{"formula": "gaseous MgCp(CF3)", "case": "name: (cyclopentadienyl)(trifluoromethyl)magnesium", "xc": "ωB97M-V//ωB97X-D3(BJ)", "E(cation, optimized) − E(cation, neutral geometry) [eV]": -0.41}
{"formula": "gaseous V(SiMe3)Cl3", "case": "name: trichloro(trimethylsilyl)vanadium", "xc": "ωB97M-V//ωB97X-D3(BJ)", "E(cation, rearranged minimum) − E(cation, neutral geometry) [eV]": -1.83, "energy change of the anion on relaxation from the neutral geometry [eV]": -0.61}
{"formula": "gaseous WCl4(OiPr)2", "case": "name: tetrachlorodiisopropoxotungsten", "xc": "ωB97M-V//ωB97X-D3(BJ)", "remark": "the ion is at best metastable", "E(cation, optimized) − E(cation, neutral geometry) [eV]": -1.11}
{"formula": "gaseous Nb(tBu)F4", "case": "name: (tert-butyl)tetrafluoroniobium", "xc": "ωB97M-V//ωB97X-D3(BJ)", "remark": "the ion is at best metastable", "E(cation, optimized) − E(cation, neutral geometry) [eV]": -1.24}
{"formula": "gaseous Ti(NEt2)4", "case": "name: tetrakis(diethylamido)titanium", "xc": "ωB97M-V//ωB97X-D3(BJ)", "E(cation, optimized) − E(cation, neutral geometry) [eV]": -0.58}
{"formula": "gaseous Mn(OH)(Me-amd)", "case": "name: (N,N'-dimethylacetamidinato)(hydroxo)manganese", "xc": "ωB97M-V//ωB97X-D3(BJ)", "remark": "spin-contaminated", "E(cation, optimized) − E(cation, neutral geometry) [eV]": -0.40}